Computed values

- (100) UPb$_2$ surface (Cmmm, no. 65), 9.0 Å slab: LDA magnetic moment 0.24 μB/atom